- W3Si5C8 [Pm], C-site Sn (site 6 of 8), 1 out of 16: GGA-PBEsol substitution energy 3.03 eV
- ZnSrSbF [P4/nmm], neutral F vacancy defect, 32 atoms/cell: HSE (remark: doubtful: the moment doesn't fit the electron count, so bands are partly filled on this k-mesh) theoretical gap between filled and empty levels 0.000 eV, net spin moment of the cell 0.554 μB, largest spin moment on one atom 0.021 μB
- Ga3In3P2Sb4 [Cm], In-site Si (site 3 of 3), 1 out of 9: r²SCAN lattice constant a 14.31 Å, lattice constant b 4.336 Å, lattice constant c 12.21 Å, mean distance from the doped site to its 4 nearest neighbours 2.509 Å, change in volume per atom -1.144 %
- Cu8Ni [I4/mmm], (001)-oriented surface, 5.3 Å thick film: r²SCAN mean distance to the nearest neighbour 2.477 Å, distance between the film's outermost nuclei 3.518 Å, shortest distance between two atoms 2.461 Å
- MnSnIn4S8 [R3m], neutral In vacancy (6-fold site), 28-atom cell: GGA-PBEsol (remark: not the ground state) density of states within about 0.4 eV of the Fermi level 0.234 states/eV per atom, spin polarisation near the Fermi level 4.17 %, net spin moment of the cell 6.893 μB, largest spin moment on one atom 3.334 μB
- TiCuTlTe3 [P21/m], (010)-oriented surface, 7.8 Å thick film: r²SCAN mean distance to the nearest neighbour 2.670 Å, distance between the film's outermost nuclei 6.812 Å, shortest distance between two atoms 2.496 Å
- ordered Cd0.5Zn0.5Se0.75Te0.25 [R3m], (11-20)-oriented surface, 6.3 Å thick film: GGA-PBEsol theoretical band gap 1.53 eV
- MoTi5C6 [C2/m], (010)-oriented surface, 4.6 Å thick film: WC (remark: doubtful: it includes the strain energy of another functional's geometry) surface energy 3.89 J/m2
- Ta5WAl2C4 [P-3m1], neutral B interstitial, 48-atom cell: HSE12 density of states within about 0.4 eV of the Fermi level 0.243 states/eV per atom
- AlCdLa3S7 [P63], neutral native S interstitial, pure-element reservoirs, 24-atom supercell: vdW-DF-cx (remark: doubtful: it includes the strain energy of another functional's geometry) defect formation energy 0.82 eV
- ordered SrS0.25Se0.75 [P2/c]: PET-OMat-S (machine-learned potential) shear modulus (Hill average) 28.22 GPa, Young's modulus (Hill average) 69.22 GPa, Poisson's ratio (Hill average) 0.227, longitudinal speed of sound in a polycrystal 4.345 km/s, transverse speed of sound in a polycrystal 2.584 km/s, elastic Debye temperature 272.8 K
- θ-Al2Cu [I4/mcm], V substituting for Cu, 12.5% V: DFT-LDA density of states within about 0.4 eV of the Fermi level 0.412 states/eV per atom